First-principles data

crystal, symmetry, case, functional, remark, work function [eV]
MgPdAu6, Fmmm, "(110) surface, 4.7 Å film", r²SCAN, -, 5.1
TaPd3(001) surface, Pmmn, thickness t = 9.7 Å, r²SCAN, -, 4.8
NbRuNiAl, F-43m, "(110) surface, 8.6 Å film", LDA, -, 4.6
SrZn2AlSi(100) surface, I4mm, thickness t = 6.4 Å, r2SCAN+D3(BJ), -, 3.7
Mg2LaZn2(100) surface, I4/mmm, thickness t = 6.5 Å, HSE06, -, 3.2
Y3MnAl3Ge2, P-62m, "(10-10) surface, 6.0 Å film", PBEsol, not the ground state, 3.3
HfIrSn, -, "(110) film, about 9 Å thick, with Ru for the outermost Ir", HISS+SOC, doubtful: this k-mesh is coarse for a metal, 3.9
Sc2MoSi2(100) surface, P4/mbm, thickness t = 13.3 Å, PBEsol, -, 3.8